crystal; symmetry; method; remark; energy relative to the composition-weighted average of Cs2SrMgBi2 and Cs2CaMgBi2 in their P-4m2 forms [meV/atom]
Cs4SrCaMg2Bi4; I-42m; HSEsol; doubtful: it includes the strain energy of another functional's geometry; 0.728